[r2SCAN+D4] hcp dysprosium (remark: 4f moments left out): Dy spin moment = 0.34 μB [measured: ordered moment 9.5 μB (hexagonal, for Dy, neutron diffraction)]